Q: What does DFT-r2SCAN give for diffusion of the interstitial H along the Σ3 (112)[1-10] symmetric tilt grain boundary in CsCl-type IrAl (remark: not checked against measurements)?
A: The segregation energy from the same defect in bulk IrAl (negative if bound) is -1.05 eV.